Calculated properties

compound & space group & system & method & remark & result \\
\hline
GeSi3 & P-4m2, tetragonal & Gd replacing Ge, ordered alloy & HSE06 hybrid DFT & - & nearest-neighbor Gd-Si distance (charge state +1) 2.71 Å; displacement of Gd from the lattice site in charge state +1 0.96 Å; nearest-neighbor Gd-Si distance (charge state 0) 2.75 Å; displacement of Gd from the lattice site in charge state 0 0.94 Å; nearest-neighbor Gd-Si distance (charge state -1) 2.77 Å; displacement of Gd from the lattice site in charge state -1 0.99 Å \\
Si$_2$Cl$_6$ adsorbed on the Co/Si-terminated CoSi$_2$(110) surface & - & - & r²SCAN+rVV10//rev-vdW-DF2 & the same calculation in rev-vdW-DF2 missed its lab check on binding energies & harmonic ΔG$_{ads}$ at 200 °C, 10 Pa 0.64 eV; harmonic ΔG$_{ads}$ at 300 °C, 10 Pa 0.90 eV; harmonic ΔG$_{ads}$ at 400 °C, 10 Pa 1.15 eV \\
gaseous W(acac)(OMe)3O & - & from the crystal with space group P21/c, 4 formula units per primitive cell & rev-vdW-DF2 & - & total dipole moment μ$_{tot}$ 5.82 D; lowest harmonic wavenumber 47 cm^-1; mean distance between bonded tungsten and oxygen atoms 1.960 Å \\
a Ge dangling bond (backed by three Ge) near the interface of Al2O3 on Ge(001) & - & 0.7 Å into the Ge from interface 1, the upper (001) face of Ge against Al2O3, total charge 0, reaction: Ge-H → bare Ge + H in a nearby bond & HSE06 hybrid DFT & one path at one site in one model; the bonds that change differ from those named; may include a change elsewhere in the stack; more than one step, with one saddle converged; not checked against measurements & forward reaction barrier 1.24 eV; reverse energy barrier 0.38 eV \\
rock-salt zirconium nitride & - & substitutional scandium on the zirconium site (ScZr) & GGA-PBEsol & not checked against measurements & formation energy change ΔE$_{form}$ for a -1.5% hydrostatic change in cell volume -36 meV; formation energy change ΔE$_{form}$ for a +1.5% hydrostatic change in cell volume 32 meV; formation energy relative to the unstrained crystal at -2% biaxial strain in the (001) plane -96 meV; formation energy relative to the unstrained crystal at +2% biaxial strain in the (001) plane 52 meV; formation energy change ΔE$_{form}$ (uniaxial stress ∥ [100], -1% strain) -19 meV; formation energy change ΔE$_{form}$ (uniaxial stress ∥ [100], +1% strain) 13 meV \\
SiH$_2$I$_2$ adsorbate on the silicon-terminated (112) face of tetragonal-phase MoSi$_2$ & - & - & optB88-vdW//rev-vdW-DF2 & the same calculation in rev-vdW-DF2 missed its lab check on binding energies & harmonic ΔG$_{ads}$ at 200 °C, 10 Pa 0.58 eV; harmonic ΔG$_{ads}$ at 300 °C, 10 Pa 0.84 eV; harmonic ΔG$_{ads}$ at 400 °C, 10 Pa 1.09 eV \\
amorphous multicomponent oxide with In, Ga and Zn cations in a mole ratio of 3:1:2 & - & O atom (bonded to 2 In and 2 Zn at 1.97 to 2.21 Å), undefected host, quenched structure no. 4 & r2SCAN meta-GGA & such values missed their lab check; a learned potential made the glass & oxygen-17 quadrupolar coupling C_Q -1.99 MHz; EFG asymmetry parameter η 0.29 \\
MeCHO adsorbed on 4H-SiC(0001), with one OH on each top Si atom & - & 1.02 intact molecules per nm² & r²SCAN+rVV10 & an idealized termination & energy cost of deforming the surface to its adsorbed geometry 0.19 eV; adsorbate contribution to the deformation energy 0.01 eV; adsorbate-surface interaction energy relative to the deformed fragments -0.58 eV; nonlocal correlation contribution to the adsorption energy (dispersion) -0.18 eV \\
polar o-Hf$_{0.5}$Zr$_{0.5}$O$_2$ with 6.25% of the cations replaced by Lu and 1.56% of the O sites left vacant as compensation & - & (001) thin film under -2% epitaxial strain, equal biaxial, one Hf$_{15}$Zr$_{15}$Lu$_2$O$_{63}$ SQS supercell, single-domain, Cartesian 1 along the longest lattice vector of the polar cell, 3 along +P with fluorite as the zero of polarization & r2SCAN meta-GGA & not checked against measurements & effective piezoelectric coefficient d$_{33}$,f of a clamped film along the film normal -1.43 pm/V \\
CoH(PF$_3$)$_2$ adsorbed on the Al/Co-terminated CoAl(110) surface & - & - & RPBE//rev-vdW-DF2 & the same calculation in rev-vdW-DF2 missed its lab check; some starts fell apart, so it may be short-lived & formation energy ΔE$_f$ with respect to solid cobalt and gaseous HF, PH$_3$ and H$_2$ -3.26 eV \\
clean (111) surface of iridium & - & N atom (in C2H6N; bonded to 2 C, and to Ir of the surface) of reacted Sn(NMe2)4 (split into C6H18N3Sn (on Ir) and C2H6N (on Ir)), coverage 0.98 × 10¹⁴ cm⁻² & RPBE ΔSCF on r²SCAN+rVV10 geometries & its lab check passed, but had no case like this; other products may be lower & N 1s binding energy (referenced to the Fermi level, calibrated to one measured line) 397.52 eV \\
polar orthorhombic (Pca21) HfO2 with uncompensated vacancies on 3.12% of the O sites & - & (111) film at 0% biaxial strain, Hf32O62 cell & r²SCAN+rVV10 & not checked against measurements & ε$_r$^S (static, mean) 21.2; clamped out-of-plane dielectric constant of the film (static) 21.1; average high-frequency dielectric constant ε$_∞$ 5.08; static dielectric constant along the long a axis at fixed strain 19.1; constant-strain static dielectric constant, b-axis component 23.0; ε$_{33}$^S (static, polar axis c) 21.5 \\
dissociation of Ta(NH$_3$)I$_5$* into Ta(NH$_3$)I$_4$* and I* on N-terminated ε-TaN(10$\bar{1}$1) & - & - & rev-vdW-DF2 & this method puts whole depositions too far uphill & energy change of the surface reaction, each species adsorbed on its own -3.50 eV \\
the gas-phase ligand exchange Ru(EtCp)2 + Al(CH3)3 → Ru(EtCp)(CH3) + Al(EtCp)(CH3)2 & - & - & ωB97M-V//ωB97X-D3(BJ) & - & quantum tunnelling correction factor at 100 °C from the Eckart model for the highest transition state 1; quantum tunnelling correction factor at 200 °C from the Eckart model for the highest transition state 1; quantum tunnelling correction factor at 300 °C from the Eckart model for the highest transition state 1; quantum tunnelling correction factor at 400 °C from the Eckart model for the highest transition state 1 \\
tetragonal (P42/nmc) ZrO2 with Mg on 3.12% of the cation sites and compensating vacancies on 1.56% of the O sites & - & clamped to the polar phase's (111) plane at +2% biaxial strain, in its own lowest orientation, one quasi-random Zr31MgO63 cell & DFT-LDA & the same calculation in r2SCAN+rVV10 missed its lab check; the tetragonal cell is distorted, and is tetragonal only on average & energy difference from the polar Pca2_1 film, E − E$_{film}$(Pca2_1) -4.4 meV per formula unit \\
the reaction 3 Al(CH3)3(g) + 1/2 [RhCl3]2(g) + 3/2 H2(g) → Rh(s) + 3 Al(CH3)2Cl(g) + 3 CH4(g) & - & - & optB88-vdW//rev-vdW-DF2 & this method missed its lab check, putting depositions too far uphill & electronic contribution to the reaction energy -7.18 eV; Gibbs free energy of reaction at 200 °C and 1 bar partial pressure of each gas -7.33 eV; Gibbs free energy of reaction at 300 °C and 1 bar partial pressure of each gas -7.41 eV; Gibbs free energy of reaction at 400 °C and 1 bar partial pressure of each gas -7.48 eV \\
bilayer of WSSe (Se-W-S from the bottom) on WSe2 in AbA AcA stacking & - & anion positions in capital letters, lowest plane first, strained to remove the lattice mismatch & optB86b-vdW & not checked against measurements & potential step ΔV (upper minus lower vacuum) -713.8 mV \\
zinc-blende indium phosphide & - & substitutional lithium on the indium site (LiIn), lowest-energy structure taken separately for each charge & DD-r²SCAN & - & charge-state transition level (2−/−) referenced to the VBM 0.35 eV; pressure coefficient of the (-1/-2) transition level relative to the valence band maximum -12 meV/GPa; pressure coefficient of the energy separation from the (-1/-2) level up to the CBM 100 meV/GPa \\
the C54 TiSi2(001) / 15.4 O atoms per nm² / bcc Mo(110) junction & - & listed from the bottom up, matched at 4:11 surface cells, strained by up to 2%, each crystal's close-packed rows turned from the last one's by 13°, with a the shortest axis and c the longest & RPBE & the same calculation in r2SCAN missed its lab check; an idealized interface; the parted faces rebuild; a lower structure may exist & minimum work of separation 0.35 J/m^2 \\
amorphous SiO$_2$ film surface with an areal OH density of 4.1/nm² & - & reaction O-H* + Ru(EtCp)2 → O-Ru(EtCp)* + EtCpH (Ru(EtCp)2 = bis(ethylcyclopentadienyl)ruthenium) at a full inhibitor layer of pivalic acid (bound by tBuCOOH + OH* → C5H9O2* + H2O; 2.8 per nm²), less one molecule per cell,, surface cell area 1.45 nm² & r²SCAN+rVV10 & not checked against measurements; one patch of a glass that a learned potential made; the slab has a lower form & reaction energy to the adsorbed products, relative to the separated reactants 0.49 eV \\
N on O's site in a stack of amorphous SiO2 between Ru(0001) electrodes with 1.1 more O per nm² & - & 9.7 Å from the electrode's outer plane at interface 1, in the amorphous SiO2, at a site bonded to 2 Si, 10.5×10¹³ per cm² & HSE06 hybrid DFT & one site in one model; includes a false magnetism of the electrode & charge state at the electrode Fermi level -1 e; number of electrons transferred from the defect to the electrode (Bader) -0.62; N–Si bond length, the shortest bond of the N atom 1.7 Å; Bader charge of the N atom -2.33 e \\
an isolated pair of neutral Be and Re atoms & - & lowest electronic state found, relative to the separate atoms & scalar-relativistic Hartree-Fock & not checked against measurements & V(r = 0.15 Å) 8812.1 eV; V(r = 0.2 Å) 4854.1 eV; V(r = 0.25 Å) 2951.9 eV; V(r = 0.3 Å) 1931.2 eV; V(r = 0.35 Å) 1319.0 eV; V(r = 0.4 Å) 923.9 eV \\
Cl-elimination step SiClOCH(CH$_2$N(CH$_3$)$_2$)(CH$_3$)(ad) → SiOCH(CH$_2$N(CH$_3$)$_2$)(CH$_3$)(ad) + Cl(ad) on the Ni termination of δ-Ni$_2$Si(100) (axis convention b < a < c) & - & - & harmonic transition-state theory on optB88-vdW//rev-vdW-DF2 & the same calculation in rev-vdW-DF2 missed its lab check on barriers; the barrier may be far too high, as the path may not begin at the reactant's lowest pose & log10(k$_1$/s⁻¹), forward step, T = 200 °C 7.0; log10(k$_1$/s⁻¹), forward step, T = 300 °C 8.0; log10(k$_1$/s⁻¹), forward step, T = 400 °C 8.7; log₁₀(k_−1/s⁻¹), reverse step, per site with θ = 1 for each reacting adsorbate, T = 300 °C 9.6 \\
CCHCHCC(ads) → CHCHCC(ads) + C(ads) on mixed-terminated (Al/Rh) RhAl(110) & - & - & rev-vdW-DF2 & not checked against measurements & energy change of the surface reaction, each species adsorbed on its own 1.30 eV \\
monoclinic (P21/c) ZrO2 with Sc on 3.12% of the cation sites and V on 3.12% of the cation sites & - & stress-free, one quasi-random Zr30ScVO64 cell & r²SCAN+rVV10 & - & CN_eff(Sc) 6.5; average bond length of Sc 2.149 Å; CN_eff(Zr) 6.6; average bond length of Zr 2.137 Å; CN_eff(V) 4.4; average bond length of V 1.829 Å \\
reaction in which H$_2$O$_2$ in water oxidizes the germanium–tin bond of the GeSn model cluster GeF$_3$-SnH$_3$ & - & multistep oxidation in 1 M etchant with 3 extra explicit solvent waters & r²SCAN-D4/SMD//B3LYP-D4 & this method missed its lab check; the vibrations don't confirm a saddle & Gibbs free energy of the first transition state (Sn-O bond formation) relative to the separated reactants at 25 °C 37.3 kJ/mol \\
aqueous [Ni(C2H7NO)(H2O)4]²⁺ & - & octahedral, triplet, ligand bound by 1 alcohol OH and 1 amine N, protonated at coordinated alcohol O; ligand, in any protonation state: ethanolamine & ωB97M-V/SMD//B3LYP-D4 with no outer waters & - & Ni–N(amine) Wiberg bond index 0.25; Wiberg bond order from Ni to the ligand's alcohol OH 0.16; lowest Ni–OH2 Wiberg bond index 0.15; highest Wiberg bond index (WBI) between Ni and a coordinated water molecule 0.16 \\
Ru(10$\bar{1}$5)-mediated cleavage of adsorbed cyclo[CH(O)CHCHCHCH] into surface-bound C5H5 and O fragments & - & - & harmonic transition-state theory on r²SCAN+rVV10//rev-vdW-DF2 & the same calculation in rev-vdW-DF2 missed its lab check on barriers & log10(k$_1$/s⁻¹), forward step, T = 200 °C 11.4; log10(k$_1$/s⁻¹), forward step, T = 300 °C 11.7; log10(k$_1$/s⁻¹), forward step, T = 400 °C 11.8; log₁₀(k_−1/s⁻¹), reverse step, per site with θ = 1 for each reacting adsorbate, T = 300 °C -3.0 \\
amorphous InGaZnO4 of low density (5.24 g/cm³) & - & O atom (bonded to 2 In and 2 Zn; 3.70 Å from the defect) at an O vacancy holding two H (charge +2; as one H on metal and a hydroxyl; the missing O was bonded to 2 In and 2 Zn; nearest metals In at 2.0 Å, In at 2.2 Å, Zn at 2.2 Å, Zn at 2.3 Å and Ga at 3.4 Å) & r2SCAN meta-GGA & not checked against measurements; a learned potential made the glass; without the cell's charged background, about 0.2 eV higher per unit of positive charge; with the core hole its sign may differ & initial-state ΔBE(O 1s) vs. the O mean in the defect-free film 0.03 eV; initial-state ΔBE(O 1s) vs. the same atom without the defect 0.32 eV \\
AlN (wurtzite), Be content 25% and Ge content 25% of cation sites & - & unstressed, disorder represented by a single Al$_{24}$Be$_{12}$Ge$_{12}$N$_{48}$ quasirandom cell & r2SCAN meta-GGA & the same calculation in r2SCAN+rVV10 missed its lab check & basal-plane high-frequency permittivity ε$_∞$,11, 3 ∥ c 4.62; high-frequency relative permittivity ε$_∞$ along c 4.79 \\
AlN(10-10), with one NH2 on each top Al and one H on each top N, after replacing 6.5 NH2 per nm² by F & - & reaction NH2(surface) + HF(g) → F(surface) + NH3(g), 0.93 nm² supercell & r²SCAN+rVV10 & not checked against measurements & mean reaction energy between zero coverage and this coverage -1.24 eV; average reaction energy from 4.3 per nm² to this coverage -1.01 eV \\
Zn$_2$CaGe$_2$ & I4/mmm, tetragonal & cell and coordinates from the r²SCAN meta-GGA & HSE06 + Boltzmann transport with a constant mean free path & the same calculation in r2SCAN missed its lab check & Hall carrier density at 295 K from the absolute value of the average Hall coefficient 21.7 ×10²² cm⁻³; Hall mobility at 295 K divided by the mean free path in nm 0.114 cm²/(V s) \\